Calculated properties

- rhombohedral LaAlO3 [R-3c], N migration by the interstitial mechanism, path: the lowest for long-range travel, charge -1: r²SCAN (remark: rough, as the host's stress is far from linear; a rival form or path lies close; not checked against measurements) migration volume (positive if pressure raises the barrier) 1.6 Å³, slope of the migration barrier with tensile biaxial strain in the (001) plane 4 meV/%, slope of the migration barrier with tensile strain under uniaxial stress along [100] (minimum over orientations) -157 meV/%, slope of the migration barrier with tensile strain under uniaxial stress along [100] (maximum over orientations) 93 meV/%
- germanium-I, Hf hopping between interstitial positions, path: the lowest for long-range travel, charge +2: PBEsol (remark: the same calculation in r2SCAN missed its lab check) migration volume (positive if pressure raises the barrier) 12.2 Å³, slope of the migration barrier with tensile biaxial strain in the (001) plane -60 meV/%, slope of the migration barrier with tensile strain under uniaxial stress along [110] (minimum over orientations) -32 meV/%, slope of the migration barrier with tensile strain under uniaxial stress along [110] (maximum over orientations) -26 meV/%